Simulation summary

We ran r²SCAN on an O atom (bonded to 3 In and 1 Zn; 3.04 Å from the defect) at an O vacancy holding two H (charge 0; as two H on metals; the missing O was bonded to 2 In, 1 Ga and 1 Zn; nearest metals Ga at 1.8 Å, In at 2.2 Å, In at 2.3 Å, Zn at 2.3 Å and In at 3.6 Å) in amorphous InGaZnO4 (cooled at 270 K/ps) (remark: such values missed their lab check; a learned potential made the glass) and found that its ¹⁷O C_Q is 3.54 MHz and its quadrupolar asymmetry parameter ηQ is 0.36.